Calculations on demicheleite-(I) (bismuth sulfoiodide) (space group Pnma, #62) with r²SCAN yield a r2SCAN high-frequency relative permittivity of 8.39.

With r²SCAN, we obtain for Cs$_{2}$PbO$_{3}$ (space group Cmcm, #63) a r2SCAN high-frequency relative permittivity of 3.70.

With r²SCAN, we obtain for KRhS2 (space group R-3m) a r2SCAN high-frequency relative permittivity of 8.72.

With r²SCAN, we obtain for TaBO4 (space group I41/amd) a r2SCAN high-frequency relative permittivity of 4.78.

With r²SCAN, we obtain for silver thiophosphate (space group I-43m, #217) a r2SCAN high-frequency relative permittivity of 6.79.

With r²SCAN, we obtain for cesium tetrachloromercurate (space group I4/mmm, #139) a r2SCAN high-frequency relative permittivity of 3.14.

With r²SCAN, we obtain for Bi$_{3}$O$_{4}$Br (space group P4/mmm, #123) a r2SCAN high-frequency relative permittivity of 6.05.

With r²SCAN, we obtain for orthorhombic indium monosulfide a r2SCAN high-frequency relative permittivity of 8.50.

Calculations on magnesium indium telluride (space group I-4, #82) with r²SCAN yield a r2SCAN high-frequency relative permittivity of 7.55.

With r²SCAN, we obtain for Ag2PdCl4 (space group C2/m) a r2SCAN high-frequency relative permittivity of 4.16.

Calculations on Mg3Al4Si3N10 (space group P1) with r²SCAN yield a r2SCAN high-frequency relative permittivity of 4.16.

Calculations on Na$_{2}$CaO$_{2}$ (space group Cc, #9) with r²SCAN yield a r2SCAN high-frequency relative permittivity of 3.02.

Calculations on TlSbTeSe (space group Pm) with r²SCAN yield a r2SCAN high-frequency relative permittivity of 25.99.

With r²SCAN, we obtain for SrAc$_{2}$S$_{4}$ (space group I-42d, #122) a r2SCAN high-frequency relative permittivity of 5.84.

Calculations on LuAl(BO$_{3}$)$_{2}$ (space group R-3, #148) with r²SCAN yield a r2SCAN high-frequency relative permittivity of 3.19.

With r²SCAN, we obtain for Cs$_{2}$LiPO$_{4}$ (space group Cmc2$_{1}$, #36) a r2SCAN high-frequency relative permittivity of 2.65.

Calculations on K$_{3}$AgAu$_{2}$Bi$_{2}$ (space group C2/m, #12) with r²SCAN yield a r2SCAN high-frequency relative permittivity of 10.92.

With r²SCAN, we obtain for NaNO2 (space group P-421m) a r2SCAN high-frequency relative permittivity of 2.02.

With r²SCAN, we obtain for Bi$_{3}$O$_{4}$I (space group P4/mmm, #123) a r2SCAN high-frequency relative permittivity of 6.65.

Calculations on Hg$_{2}$OI (space group P2/m, #10) with r²SCAN yield a r2SCAN high-frequency relative permittivity of 5.98.

Calculations on Y$_{4}$Hf$_{3}$O$_{12}$ (space group P-1, #2) with r²SCAN yield a r2SCAN high-frequency relative permittivity of 4.08.

Calculations on Hg$_{2}$RhTaO$_{6}$ (space group R-3, #148) with r²SCAN yield a r2SCAN high-frequency relative permittivity of 8.11.

With r²SCAN, we obtain for SrHf(BO3)2 (space group P-31c) a r2SCAN high-frequency relative permittivity of 3.12.

Calculations on BiTeF (space group P63mc) with r²SCAN yield a r2SCAN high-frequency relative permittivity of 8.35.